DFT results

Compound; Symmetry; Case; Theory; Remark; Result
gas-phase ion-pair formation e⁻ + MoO2(NEt2) → MoO2⁻ + NEt2⁺ (rearranged) + e⁻; -; -; r²SCAN-D4//ωB97X-D3(BJ); not checked against measurements; thermochemical threshold Eth(0 K) 7.07 eV
HfO2 (polar orthorhombic, Pca2_1) co-doped with La on 12.5% and Ce on 6.25% of cation sites, with charge-compensating vacancies on 3.12% of the O sublattice; -; stress-free, one Hf26La4Ce2O62 SQS, monodomain, 1 = long axis, 3 = polarization direction with fluorite as the nonpolar reference; r²SCAN+rVV10; "not checked against measurements; the polar phase is strongly distorted"; "elastic stiffness constant C44 77 GPa; elastic stiffness constant C55 70 GPa; elastic stiffness constant C66 87 GPa"
reaction CoCp2* → Co(cyclo[CCHCHCHCH])(Cp)* + H* on Al/Co-terminated CoAl(110); -; -; harmonic transition-state theory on rev-vdW-DF2; this method missed its lab check on barriers; "log10 of the reverse rate constant in s⁻¹ at 300 °C, per site at unit coverages -3.4; log10 of the reactive sticking coefficient at 300 °C 0.0"
zinc blende SiGe; F-43m; Sb_Si-P_Ge associate, ordered alloy, ground-state structure in each charge state; DD-r²SCAN; not checked against measurements; "minimum eigenvalue of the elastic dipole tensor P(q = +1), electron chemical potential at the VBM (positive for a defect that expands the host) 2.7 eV; middle of the three eigenvalues of the elastic dipole P, charge state q = +1, Fermi level pinned at the VBM, P > 0 for expansion 2.7 eV; P_max(q = +1, EF = E_VBM), largest eigenvalue of the elastic dipole tensor (positive = expansion) 11.4 eV"
amorphous In-Ga-Zn-O (In:Ga:Zn = 2:1:1); -; "O atom (of a hydroxyl; neighbours Ga at 1.95 Å (which has 5 O), Ga at 1.99 Å (6 O), Zn at 2.38 Å (5 O); H at 0.973 Å; 0.97 Å from the defect) at an O vacancy holding two H (charge +2; as one H on metal and a hydroxyl; the missing O was bonded to 4 In; nearest metals In at 2.0 Å, In at 2.3 Å, In at 2.4 Å, In at 2.7 Å and In at 3.6 Å)"; HSE06 on r²SCAN geometries; "such values missed their lab check; a learned potential made the glass"; "¹⁷O quadrupole coupling C_Q (eQV_zz/h) -6.03 MHz; η (EFG) 0.57"
SnO2(110) (rutile, fluorinated, initial terminal F: 4.7 nm⁻², initial bridging F: 4.7 nm⁻², HF adsorbed: 3.1 nm⁻²); -; surface unit cell of 1.29 nm²; r²SCAN+rVV10; "a rebuilt layer, which a real surface needn't reach; sensitive to the slab's thickness"; number of cleaved back bonds in the supercell 5
the Al adatom on Al/Y-terminated D019 Al3Y(10-10); -; ideal cut, lowest-energy termination; PBEsol + transition-state theory with r²SCAN vibrations; the same calculation in r2SCAN missed its lab check on pure metals' adatoms; "log10 of the in-plane defect diffusivity perpendicular to [001] in cm²/s at 300 °C -21.4; decimal logarithm of the thickness-weighted surface mass diffusivity δD in cm³/s at 100 °C, across [001], in the stoichiometric crystal -44.0; decimal logarithm of the thickness-weighted surface mass diffusivity δD in cm³/s at 300 °C, across [001], in the stoichiometric crystal -31.6; decimal logarithm of the thickness-weighted surface mass diffusivity δD in cm³/s at 400 °C, across [001], in the stoichiometric crystal -28.2"
hydrogenated amorphous silicon carbide (SiC:H) with 42% H (modelled as Si40C44H60); -; reaction Si-C + NH3 → Si-NH2 + H-C of one molecule with one Si-C bond, at one 1.88 Å bond picked as typical, with the attacked Si bonded to 4 C, and the leaving C to 2 H and 2 Si at angles of 107°, 108° and 111° to the bond; rev-vdW-DF2 on r²SCAN+rVV10 geometries; "the same calculation in r2SCAN+rVV10 missed its lab check on reaction energies; the glass is a bond-switching model"; net reaction energy E_rxn (reference: molecule in vacuum and empty glass matrix, negative values favorable) 1.31 eV
EtOH adsorbed on bare bixbyite In2O3(111); -; coverage 0.56 per nm², intact; r²SCAN+rVV10; -; "deformation energy of the surface 0.09 eV; adsorbate strain energy (distortion/interaction analysis) 0.06 eV; interaction energy of the deformed adsorbate and surface -1.39 eV; change in nonlocal dispersion energy on adsorption -0.26 eV"
Sc-doped wurtzite GaN with Sc on 50% of cation sites; -; Ga24Sc24N48 SQS (one configuration), (0001) film strained biaxially by -1%, homogeneous +P to -P or reverse switching through the layered hexagonal structure; r²SCAN+rVV10; "this method missed its lab check; real films switch at far lower fields"; "intrinsic Ec from the steepest slope of the path (forward) 18.9 MV/cm; intrinsic coercive field for backward switching, from the steepest slope of the energy path 18.7 MV/cm"
one Sn atom on free-standing monolayer 1H-MoS2 with two S vacancies, one in each face and as close as they can be; -; where it lands, in a periodic sheet of 79 atoms; r²SCAN+rVV10; -; "HOMO energy relative to the vacuum level on the atom's side -5.48 eV; bottom empty electronic level, measured from the vacuum level on the side where the atom sits -4.91 eV"
Al3Ti; I4/mmm; O trapped at a vacancy of Al, most stable of the nonequivalent Al vacancy sites, O with 2 Al and 2 Ti neighbors, including vacancy formation, O and Al chemical potentials set by O2 gas and pure Al; RPBE on rescaled r²SCAN geometries; not checked against measurements; "dissolution energy neglecting zero-point vibrations -0.72 eV; solution energy E_sol with r²SCAN ZPE -0.70 eV"
Ru; Fm-3m; under [111] uniaxial tensile stress; PBEsol; past the first instability in r2SCAN; "σ_true (tension, ε = 5%) 26.8 GPa; σ_true (tension, ε = 7.5%) 36.7 GPa; σ_true (tension, ε = 10%) 44.2 GPa; σ_true (tension, ε = 12.5%) 49.5 GPa; σ_true (tension, ε = 15%) 52.7 GPa; σ_true (tension, ε = 17.5%) 54.2 GPa"
hydroxylated α-cristobalite SiO2(101) (single silanols, 4.9 OH/nm²); -; "C atom (in C9H17N2O3Zr; bonded to 2 H, N and O) of the adsorbed product of the step O-Zr(C5H5)(NMe2)2* + O3 → O-Zr(C5H5)(NMe2)(NMeCH2-OOOH)* (earlier: ZrCp(NMe2)3 binds at O-H and loses NMe2 as HNMe2), at a coverage of 0.61/nm²"; PBEsol ΔSCF on r²SCAN+rVV10 geometries; "not checked against measurements; the product may have lower forms"; ΔBE(C 1s) relative to C bound to 3 H and N in CpZr(NMe2)3 vapor 1.67 eV
polar orthorhombic Hf0.5Zr0.5O2 (space group 29) with cation-site Ca at 3.12% and compensating O vacancies on 1.56% of the O sublattice; -; (001) film with εxx = εyy = -1% in the film plane, one Zr16Hf15CaO63 SQS supercell, homogeneous reversal, former spacer layers carrying the polarization afterwards and former polar layers acting as spacers; PBEsol; not checked against measurements; "barrier height for polarization switching 54.7 meV per formula unit; end-point energy difference of the switching path (final minus initial) at fixed dopant arrangement 20.5 meV per formula unit; half the switched polarization along c 52.8 μC cm⁻²"
the reaction CH3CH2OH* + F* → CH3CH2O* + HF* on Mo(110) precovered with 10.7 F per nm²; -; 1.12 nm² cell; optB88-vdW//rev-vdW-DF2; "the same calculation in rev-vdW-DF2 missed its lab check on clean surfaces' barriers; the layer has a lower arrangement that the search missed"; ΔETS relative to the clean surface (gas-phase reference for both) 0.28 eV